{"compound": "SrGe2", "space_group": "P-3m1", "method": "r²SCAN", "N_4d(EF) of Sr in states/(eV·Sr atom)": 0.089, "N_4s(EF) of Ge in states/(eV·Ge atom)": 0.022, "N_4p(EF) of Ge in states/(eV·Ge atom)": 0.060}
{"compound": "tetragonal intermetallic Sc2MgAg2", "space_group": "P4/mbm, tetragonal", "method": "r²SCAN", "elastic constant C11 [GPa]": 104, "elastic constant C12 [GPa]": 62.7, "elastic constant C13 [GPa]": 61.6, "elastic constant C33 [GPa]": 95.4, "elastic constant C44 [GPa]": 19.8, "elastic constant C66 [GPa]": 28.5}
{"compound": "Ba6Y2Fe4O15", "space_group": "P2/c", "method": "r2SCAN+U", "elastic constant C11 [GPa]": 160, "elastic constant C12 [GPa]": 62.7, "elastic constant C13 [GPa]": 74.5, "elastic constant C22 [GPa]": 163, "elastic constant C23 [GPa]": 52.1, "elastic constant C33 [GPa]": 140}
{"compound": "tetragonal La2Au4Ge3Bi", "space_group": "P-4m2, tetragonal", "method": "r²SCAN", "mean atoms-in-molecules (AIM) basin volume for La [Å3]": 23.2, "mean atoms-in-molecules (AIM) basin volume for Au [Å3]": 24.4, "mean atoms-in-molecules (AIM) basin volume for Ge [Å3]": 18.9, "mean atoms-in-molecules (AIM) basin volume for Bi [Å3]": 26.0}
{"compound": "monoclinic Rb2U2VS6 (rubidium uranium vanadium sulfide)", "space_group": "C2/m, monoclinic", "method": "r2SCAN+rVV10", "mean atomic volume [Å^3/atom]": 27.6}
{"compound": "Fe2RhIr6", "space_group": "P-1", "method": "r²SCAN", "largest sphere-integrated spin magnetisation [μB]": 3.10}
{"compound": "monoclinic intermetallic Ti2PdAu2", "space_group": "C2/m, monoclinic", "method": "r²SCAN", "mean atomic volume [Å^3/atom]": 16.4}
{"compound": "C10H18N2O8Zn", "space_group": "P21/c", "method": "r2SCAN+rVV10", "shear modulus [GPa]": 9.7, "Young's modulus of elasticity [GPa]": 25.1, "transverse contraction ratio": 0.29, "volumetric mass density [g cm⁻³]": 1.70, "bulk modulus [GPa]": 19.0, "universal anisotropy factor AU": 0.93}
{"compound": "Ca3Sb2Te2S4", "space_group": "R-3m", "method": "r2SCAN shifted to the HSE06 gap with spin–orbit coupling", "static refractive index n(0)": 3.25, "ε∞": 10.6, "n at 589 nm": 4.05, "optical anisotropy Δn in the long-wavelength limit": 0.237, "birefringence at 589 nm": 0.652, "E_onset (direct absorption, α = 1/μm) [eV]": 1.31}
{"compound": "orthorhombic Rh2TaGe (rhodium tantalum germanide)", "space_group": "Cmcm, orthorhombic", "method": "r²SCAN", "wavelength of the reflectance dip [nm]": 670, "R_min at the reflectivity dip [%]": 49}
{"compound": "FeNiPt4", "space_group": "Cmmm", "method": "r²SCAN", "N_3d(EF) of Fe in states/(eV·Fe atom)": 0.39, "N_3d(EF) of Ni in states/(eV·Ni atom)": 0.69, "N_5d(EF) of Pt in states/(eV·Pt atom)": 0.40}
{"compound": "orthorhombic Sr5Fe5O14 (strontium iron oxide)", "space_group": "Pmmm, orthorhombic", "method": "r2SCAN+U", "⟨q_Bader⟩(Sr) [e]": 1.62, "⟨q_Bader⟩(Fe) [e]": 1.87, "⟨q_Bader⟩(O) [e]": -1.25}
{"compound": "tetragonal La8SiBi5", "space_group": "I-4, tetragonal", "method": "r2SCAN+rVV10", "d(log moment)/d(log volume)": 5.30, "bulk modulus [GPa]": 50.0}
{"compound": "rhombohedral Mn4GaGe3 (manganese gallium germanide)", "space_group": "R3, rhombohedral", "method": "r²SCAN", "E_form [eV/atom]": -0.08}
{"compound": "pentahydrite (MgSO4·5H2O)", "method": "r2SCAN+rVV10", "density of states effective mass for electrons [m_0]": 0.51, "effective density of states in the conduction band at 300 K [cm^-3]": 9.2e+18, "energy offset of the second conduction band from the first [eV]": 1.46, "hole effective mass mh* [m_0]": 48, "density of states effective mass of holes [m_0]": 20, "effective density of states in the valence band at 300 K [cm^-3]": 2.2e+21}
{"compound": "tetragonal intermetallic PdAg2Au", "space_group": "P4/mmm, tetragonal", "method": "r²SCAN", "plasma energy [eV]": 7.02, "rms band velocity at the Fermi level [×10⁵ m/s]": 10.8, "product of resistivity and mean free path [×10⁻¹⁶ Ω m²]": 11.2, "ħω_p,min [eV]": 6.91, "Drude plasma energy (maximum over directions) [eV]": 7.07, "resistivity scaling figure of merit ρλ for the best axis [×10⁻¹⁶ Ω m²]": 10.9}
{"compound": "orthorhombic CsAgUTe3 (cesium silver uranium telluride)", "space_group": "Cmcm, orthorhombic", "method": "r2SCAN+rVV10", "convex hull distance ΔE_hull [meV/atom]": 0.0, "cohesive energy [eV/atom]": 3.89, "volumetric mass density [g cm⁻³]": 6.68, "formation energy with SOC [eV/atom]": -0.979}
{"compound": "orthorhombic Na(H2)(SH)", "space_group": "Pmc2_1, orthorhombic", "method": "r2SCAN+rVV10", "density of states effective mass of holes [m_0]": 6.4, "effective density of states in the valence band at 300 K [cm^-3]": 4.1e+20, "VB1–VB2 splitting [eV]": 0.00}
{"compound": "monoclinic CsBiSnS3 (cesium bismuth tin sulfide)", "space_group": "P2_1/m, monoclinic", "method": "r2SCAN+rVV10", "per-atom electron population of the occupied Cs(5p) states": 6.0, "mean energy of the filled cesium 5p states measured from the valence band edge [eV]": -8.89, "per-atom electron population of the occupied Bi(6s) states": 2.0, "mean energy of the filled bismuth 6s states measured from the valence band edge [eV]": -10.26, "per-atom electron population of the occupied Bi(6p) states": 2.1, "per-atom electron population of the occupied Sn(5s) states": 1.6}
{"compound": "monoclinic Y2W2C3 (yttrium tungsten carbide)", "space_group": "C2/m, monoclinic", "method": "r²SCAN", "plasma energy [eV]": 2.90, "rms band velocity at the Fermi level [×10⁵ m/s]": 3.64, "product of resistivity and mean free path [×10⁻¹⁶ Ω m²]": 22.8, "ħω_p,min [eV]": 2.44, "Drude plasma energy (maximum over directions) [eV]": 3.15, "resistivity scaling figure of merit ρλ for the best axis [×10⁻¹⁶ Ω m²]": 19.6}
{"compound": "orthorhombic intermetallic CaCuZn3", "space_group": "Cmcm, orthorhombic", "method": "r²SCAN", "imaginary dielectric function ε2 (interband only) at 3 eV": 3.0, "imaginary dielectric function ε2 (interband only) at 5 eV": 4.5}
{"compound": "triclinic C9H12Cl2NO4P", "space_group": "P-1, triclinic", "method": "r2SCAN+rVV10", "valence-band hole effective mass at an angle of 17° to c [m_0]": 9.9, "hole mass mh at 12 degrees from [1−10] [m_0]": 22, "effective mass of holes at 25° to the bc-plane normal [m_0]": 40}
{"compound": "rhombohedral NiPt(BO3)2", "space_group": "R-3, rhombohedral", "method": "r2SCAN+U", "abs(CQ) for B [MHz]": 2.67, "highest nuclear quadrupole resonance frequency of boron [MHz]": 1.34, "oxygen electric field gradient (Vzz) [×10²¹ V/m²]": -11.5, "quadrupole asymmetry parameter for oxygen": 0.84, "abs(CQ) for O [MHz]": 7.12, "highest nuclear quadrupole resonance frequency of oxygen [MHz]": 1.94}
{"compound": "orthorhombic intermetallic In2SnBi", "space_group": "Pmmn, orthorhombic", "method": "r2SCAN+rVV10", "plasma energy [eV]": 7.14, "rms band velocity at the Fermi level [×10⁵ m/s]": 11.6, "product of resistivity and mean free path [×10⁻¹⁶ Ω m²]": 11.8, "ħω_p,min [eV]": 5.92, "Drude plasma energy (maximum over directions) [eV]": 8.25, "resistivity scaling figure of merit ρλ for the best axis [×10⁻¹⁶ Ω m²]": 9.14}